Cu4ZnCdSi2S4Se4 [P1, no. 1] by PBEsol (remark: doubtful: it relaxed to a cell whose proportions differ from the given one's by over 8%) => effective mass of electrons 0.13 m0
Rb2Cu2Mn2Te3S [C2, no. 5] by r2SCAN (remark: not the ground state; doubtful) => effective mass of electrons 1.06 m0
MgCd3Se4 [P-43m, no. 215] by LDA => effective mass of electrons 0.08 m0
GaSF [R3m, no. 160], two-dimensional crystal, 1 layer by rVV10 => effective mass of electrons 0.21 m0
Re2SSe2Te [P-1, no. 2], two-dimensional crystal, 2 layers by rVV10 => effective mass of electrons 1.77 m0
BaSrSbCl [R3m, no. 160] by rev-vdW-DF2 (remark: doubtful) => effective mass of electrons 0.42 m0
CdZn2SeTe2 [I-4m2, no. 119] by r2SCAN+D4 => effective mass of electrons 0.11 m0
Cd4ZnS5 [Imm2, no. 44] by SG4 => effective mass of electrons 0.12 m0
BaNb2O6 [Pbam] by PBEsol => effective mass of electrons 0.93 m0
Ga2TeSe4 [C2/m, no. 12] by rVV10 => effective mass of electrons 0.18 m0
Ba8As4SeS [F-43m] by r2SCAN+D3(BJ) => effective mass of electrons 0.43 m0
copper indium selenide (CuInSe2) [I-42m, no. 121] by PBEsol => effective mass of electrons 0.22 m0 [measured: CuInSe2 (I-42d): electron mass 0.09 m_e (n-type)]
HfZrSSe3 [Cm] by r2SCAN+rVV10 (remark: doubtful) => effective mass of electrons 0.49 m0
InAlSe2 [C2/c, no. 15] by LDA => effective mass of electrons 0.27 m0
CdHg2Se2Te [Cmc21, no. 36] by sX-LDA => effective mass of electrons 0.03 m0
zinc metavanadate (ZnV2O6) [Amm2, no. 38] by r2SCAN => effective mass of electrons 1.77 m0